First-principles data

When Ta3BaO6 (space group R3m) is calculated with PBE, the volume is 12.7 Å3/atom.